* Ti2CN (No. 141), F bound to the Ti vacancy, F surrounded by 5 Ti and 1 C, with matrix C pushed off the regular sites: PBEsol on rescaled r2SCAN geometries (remark: not checked against measurements; the lowest interstitial has a host atom off its site, which may take a high barrier to reach; in the undisturbed crystal it would dissolve less, bind to vacancies much more strongly and perhaps move faster) binding energy of interstitial F to the vacancy (positive if they attract, without zero-point energy) 4.17 eV, binding energy of interstitial F to the vacancy (positive if they attract, with zero-point energy from r2SCAN) 4.18 eV
* Ta2AlC (No. 194), F bound to the Al vacancy, fluorine with 2 Al and 2 Ta in its coordination shell: RPBE on rescaled r2SCAN geometries (remark: not checked against measurements) binding energy of interstitial F to the vacancy (positive if they attract, without zero-point energy) 1.10 eV, binding energy of interstitial F to the vacancy (positive if they attract, with zero-point energy from r2SCAN) 1.09 eV